[HSE06 + spin-orbit coupling] AlGaAs (Al fraction 0.5625)/AlGaAs (Al fraction 0.25) heterojunction (substrate: GaAs(001)): conduction band discontinuity ΔEc (positive if higher in the second layer) = -0.150 eV, valence band discontinuity ΔEv (positive if higher in the first layer) = -0.183 eV, computed band gap of the first layer = 1.956 eV, computed band gap of the second layer = 1.623 eV
[HSE06 + spin-orbit coupling] In0.3125Al0.0625Ga0.625As0.8125Sb0.1875/In0.25Al0.1875Ga0.5625As0.875Sb0.125 on InP(001): conduction band discontinuity ΔEc (positive if higher in the second layer) = 0.087 eV, valence band discontinuity ΔEv (positive if higher in the first layer) = 0.083 eV, computed band gap of the first layer = 0.639 eV, computed band gap of the second layer = 0.810 eV
[HSE06 + spin-orbit coupling] InP/In₀.₅Al₀.₅As₀.₈₁₂₅P₀.₁₈₇₅ heterojunction (substrate: InP(110)): conduction band discontinuity ΔEc (positive if higher in the second layer) = 0.263 eV, valence band discontinuity ΔEv (positive if higher in the first layer) = -0.142 eV, computed band gap of the first layer = 1.384 eV, computed band gap of the second layer = 1.505 eV
[HSE06 + spin-orbit coupling] In₀.₇₅Al₀.₂₅As₀.₃₇₅P₀.₆₂₅/InAlP (In fraction 0.9375) heterojunction (substrate: In₀.₉₃₇₅Al₀.₀₆₂₅P(001)): conduction band discontinuity ΔEc (positive if higher in the second layer) = -0.074 eV, valence band discontinuity ΔEv (positive if higher in the first layer) = 0.115 eV, computed band gap of the first layer = 1.485 eV, computed band gap of the second layer = 1.526 eV
[HSE06 + spin-orbit coupling] InAlP (In fraction 0.0625)/In₀.₁₈₇₅Al₀.₈₁₂₅As₀.₄₃₇₅P₀.₅₆₂₅ heterojunction (substrate: AlAs₀.₆₂₅P₀.₃₇₅(110)): conduction band discontinuity ΔEc (positive if higher in the second layer) = 0.119 eV, valence band discontinuity ΔEv (positive if higher in the first layer) = -0.289 eV, computed band gap of the first layer = 2.140 eV, computed band gap of the second layer = 1.970 eV
[HSE06 + spin-orbit coupling] InAsP (P fraction 0.4375)/InP heterojunction (substrate: InP(001)): conduction band discontinuity ΔEc (positive if higher in the second layer) = 0.260 eV, valence band discontinuity ΔEv (positive if higher in the first layer) = 0.357 eV, computed band gap of the first layer = 0.767 eV, computed band gap of the second layer = 1.384 eV
[HSE06 + spin-orbit coupling] InP/In₀.₇₅Ga₀.₂₅As₀.₈₇₅P₀.₁₂₅ heterojunction (substrate: InP(110)): conduction band discontinuity ΔEc (positive if higher in the second layer) = -0.330 eV, valence band discontinuity ΔEv (positive if higher in the first layer) = -0.475 eV, computed band gap of the first layer = 1.384 eV, computed band gap of the second layer = 0.578 eV
[HSE06 + spin-orbit coupling] In₀.₁₈₇₅Ga₀.₈₁₂₅As₀.₉₃₇₅P₀.₀₆₂₅/Al₀.₆₈₇₅Ga₀.₃₁₂₅As₀.₆₈₇₅P₀.₃₁₂₅ heterojunction (substrate: GaAs(001)): conduction band discontinuity ΔEc (positive if higher in the second layer) = 0.265 eV, valence band discontinuity ΔEv (positive if higher in the first layer) = 0.526 eV, computed band gap of the first layer = 1.110 eV, computed band gap of the second layer = 1.901 eV